Computed values

tetragonal Pt5SbSc (#123); r²SCAN; bulk modulus 193 GPa